Computed values

At the r²SCAN+rVV10 level, RuCp2 adsorbed on Si(110), with one H on each top Si atom (undissociated, 0.80 molecules/nm²) shows a Q_Bader(adsorbate), net of -0.01 e and an adsorption-induced vacuum level shift of -0.10 eV.

According to r²SCAN+rVV10, SF₆ adsorbate on TiN(111) capped with a saturated NH layer in place of the next N layer (undissociated, 1.08 molecules/nm²) (remark: an idealized termination; at best metastable, as a reacted form is lower in r2SCAN+rVV10) has a Q_Bader(adsorbate), net of -0.23 e and an adsorption-induced work function change of 0.92 eV.

According to r²SCAN+rVV10, SiMe4 adsorbed on bare rutile TiO2(110) (undissociated, 0.87 molecules/nm²) has a Q_Bader(adsorbate), net of 0.06 e and an adsorption-induced vacuum level shift of -0.53 eV.

At the rev-vdW-DF2 level, adsorbed cyclo[CCCHCHCHCHCHCH] on the Si-terminated IrSi(011) surface (axes b < a < c) shows an adsorbate net charge from Bader charge analysis of -1.38 e, an adsorbate-induced work function change, one adsorbate per 1.57 nm² of -0.36 eV and a harmonic ν_max of the adsorbate of 3050 cm⁻¹.